Calculated properties

Cd4ZnS4Se (Imm2), (010) surface, 8.1 Å film by vdW-DF-C09 (remark: doubtful: it includes the strain energy of another functional's geometry) → E_surf 0.59 J/m²
Ti₆PtTe₂ (P6̄2m), (101̄0)-oriented surface, d_slab = 18.7 Å by HISS (remark: doubtful: it includes the strain energy of another functional's geometry) → E_surf 1.52 J/m²